compound	symmetry	case	theory	result
wurtzite GaN	P63mc	Fe on Ga's site next to Sn on Ga's site, charge 0, spin 2, about Cs symmetry, nucleus: Ga with 4 N at 1.92 to 1.96 Å, 3.08 Å from the atom with the most spin, mean of 2 alike	PBEsol on HSE06 geometries	quadrupole coupling eQVzz/h of ⁶⁹Ga -6.50 MHz; net spin on the atom (in its Voronoi cell) 0.009 electrons
beta-Ga2O3	C2/m, no. 12	substitutional Tc on the Ga site, charge +3, spin 1/2, on the Ga site with 4 O at a mean 1.84 Å, about Cs symmetry, nucleus: Ga with 6 O at 1.90 to 2.23 Å, 3.55 Å from the atom with the most spin, mean of 2 alike	HSE06 hybrid DFT	quadrupole coupling eQVzz/h of ⁶⁹Ga 23.0 MHz; field-gradient asymmetry η 0.56; net spin on the atom (in its Voronoi cell) 0.005 electrons; net s spin on the atom (in its PAW sphere) 0.001 electrons; net p spin on the atom (in its PAW sphere) 0.002 electrons; net d spin on the atom (in its PAW sphere) 0.002 electrons